When orthorhombic AgCu₄CoSn₂ in Pmm2, orthorhombic (biaxially strained by +2% in the (010) plane, cell otherwise fixed) is calculated with DFT-PBEsol, the mean in-plane stress, positive in tension is 5.286 GPa.

We ran DFT-PBEsol on Be4RuGe in F-43m and found that its lowest optical phonon at the zone centre (negative if imaginary) is 187.8 cm⁻¹.

We ran DFT-PBEsol on Pb7Si4C3 in R3m and found that its energy of formation is 0.74 eV/atom.

When triclinic ScPS₂Se₂ in P1, triclinic is calculated with DFT (r2SCAN), the lowest optical phonon at the zone centre (negative if imaginary) is 62.96 cm⁻¹.